Calculated properties

At the rVV10 level, NaTaOCl4 (C2) (-0.8% biaxial strain in the (100) plane) shows a calculated band gap of 2.66 eV. According to AM05, Ti₃AlN₂ MAX phase (remark: doubtful: it includes the strain energy of another functional's geometry) has a formation energy of -1.45 eV per atom. At the r2SCAN+D3(BJ) level, Ti₂Rh₂BiAs (P4̄m2, #115) (remark: doubtful) shows a mean electronic relative permittivity of 18.64 and a long-wavelength refractive index (mean over directions) of 4.318. According to DFT-r2SCAN, chalcopyrite CdSnAs2 (I-42d) (+3% uniaxial strain along [110], other dimensions held) (remark: without LO-TO splitting) has a highest zone-center phonon of 217 cm⁻¹. At the DFT-HSE06 level, TiRhCu (I4mm, #107) (remark: doubtful: it includes the strain energy of another functional's geometry) shows a formation energy of -0.61 eV per atom. At the HSE03 level, Mo2IrSi3 (P4/mmm) (+3% biaxial strain in the (110) plane) (remark: without LO-TO splitting) shows a highest zone-center phonon of 364 cm⁻¹. According to r2SCAN+rVV10, Pb₃Sn₂Se₅ (Immm, #71) (in the Pb₃Sn₂S₅ lattice) has a calculated band gap of 0.00 eV. According to optB86b-vdW, ScZn2 (P-3m1) has a density of states within about 0.2 eV of the Fermi level of 0.582 states/eV per atom. According to DFT-PBEsol, Bi₂O₂Te (I4/mmm, #139) (ε_biax = +0.8% in the (110) plane) has a density of states within about 0.2 eV of the Fermi level of 0.062 states/eV per atom, an energy relative to the unstrained cell of 1.204 meV/atom and a mean in-plane stress, positive in tension of 1.177 GPa. According to MACE-MPA-0 (machine-learned potential), TaCoIr₂ (I4̄m2, #119) has a lowest optical phonon at the zone centre (negative if imaginary) of 101.1 cm⁻¹. At the optB86b-vdW level, AuAgIn₄ (P2/m, #10) (in the AuAgSn₄ lattice) shows a density of states within about 0.2 eV of the Fermi level of 0.381 states/eV per atom. According to DFT-PBEsol, MgInGa₄S₈ (F4̄3m, #216) (uniaxial [111] strain of -3%, laterally clamped) has a density of states within about 0.4 eV of the Fermi level of 0.171 states/eV per atom, an energy relative to the unstrained cell of 6.783 meV/atom and a uniaxial stress, positive in tension of -3.717 GPa. According to r2SCAN+rVV10, CdAg₂ZrS₄ (I4̄, #82) has an electron effective mass of 0.65 electron masses. According to DFT-PBEsol, Cd8S6TeSe (Pm) has a formation energy of -0.59 eV per atom. According to DFT-PBEsol, Hf2Ir6C (Fm-3m) has a phonon-limited resistivity at 300 K of 18.7 μΩ cm. At the PET-OMat-S (machine-learned potential) level, YAg₂Si₂ (I4/mmm, #139) (remark: without LO-TO splitting) shows a highest zone-center phonon of 462 cm⁻¹. According to DFT-HSE06, CdHfAs₂ (R3̄m, #166) (in the MgHfAs₂ lattice) has a density of states within about 0.2 eV of the Fermi level of 0.146 states/eV per atom. At the DFT-HSE06 level, MnHgCl₂ (C2/m, #12) (+2.4% biaxial strain parallel to (010), zero out-of-plane strain) (remark: doubtful: it relaxed to a cell whose proportions differ from the given one's by over 8%) shows a magnetic moment of 0.00 μB per atom. At the r2SCAN+rVV10 level, IrAgCuAl (F-43m) shows a calculated band gap of 0.00 eV. At the DFT-r2SCAN level, CsBeBr₂Cl (Cmc2₁, #36) shows a mean distance from Br to its nearest neighbour of 2.157 Å. According to CAM-B3LYP, KYF₄ (P4/mmm, #123) has a calculated band gap of 11.82 eV. According to vdW-DF-cx, ZnIn₂TiO₆ (R3, #146) (uniaxial strain ∥ [0001]: -3%) has a volume of 11.4 Å³ per atom. According to DFT-r2SCAN, Y2Se2Te (Immm) has an elastic Debye temperature of 231.7 K. At the PET-OMat-S (machine-learned potential) level, LaPtZn (P-6m2) shows a shear modulus (Hill average) of 11.59 GPa, a Young's modulus (Hill average) of 33.24 GPa, an elastic constant C11 of 125.5 GPa, an elastic constant C12 of 118.6 GPa, an elastic constant C13 of 50.66 GPa and an elastic constant C33 of 98.19 GPa.